DFT results

Calculations on Li2Be2PBi (space group P4mm) with PBEsol (remark: doubtful: the gap is so narrow that the bands may be inverted) yield a m_e* of 0.30 m₀.